Calculated properties

Crystal & Theory & Remark & log10 of the forward rate constant in s⁻¹ at 200 °C & log10 of the forward rate constant in s⁻¹ at 300 °C & log10 of the forward rate constant in s⁻¹ at 400 °C & log₁₀(k_−1/s⁻¹), reverse step, per site with θ = 1 for each reacting adsorbate, T = 300 °C \\
\hline
surface reaction CH3C(N)NCH(CH)CH2_ads → CH3C(N)N_ads + CH2CHCH_ads at the Al/Co-terminated (110) surface of CoAl & harmonic transition-state theory on rev-vdW-DF2 & this method missed its lab check on barriers & 7.1 & 8.2 & 9.0 & 3.7 \\